PBE0-D3(BJ)//ωB97X-D3(BJ) gives the reactant complex of the gas-phase abstraction Ru(dmbd)(CO)3 + NH2 → Ru(CH3C(CH2)C(CH2)CH2)(CO)3 + NH3 (doublet; dmbd: 2,3-dimethylbutadiene) (remark: not checked against measurements) a ΔH(298 K) relative to separated reactants of -13.2 kJ mol⁻¹.
PW6B95-D3(BJ)//ωB97X-D3(BJ) gives the product complex of the gas-phase ligand exchange Ru(acac)2(CO)2 + Si2H6 → RuH(acac)(CO)2 + CH3C(O)CHC(CH3)OSiH2SiH3 (singlet; acac: acetylacetonate) (remark: not checked against measurements) a ΔH(298 K) relative to separated reactants of -30.0 kJ mol⁻¹.
r²SCAN-D4//ωB97X-D3(BJ) predicts that the reactant complex (RC) for MoCl₄ + (CH₃)₃CNH₂ → Mo((CH₃)₃CNH)Cl₃ + HCl (protolysis, gas phase) (spin triplet) (remark: not checked against measurements) has a ΔH(298 K) relative to separated reactants of -101.1 kJ mol⁻¹.
ωB97M-V//ωB97X-D3(BJ) gives the product-side complex on the gas-phase ligand-exchange pathway from AlCl₃ + AlH(CH₃)₂ to AlHCl₂ + Al(CH₃)₂Cl (spin singlet) (remark: not checked against measurements) a ΔH(298 K) relative to separated reactants of -157.5 kJ mol⁻¹.